Calculated properties

| Compound | Theory | DC dielectric constant |
|---|---|---|
| a-Se-S-Sb (9 at.% S and 7 at.% Sb, balance Se) | r2SCAN | 8.452 |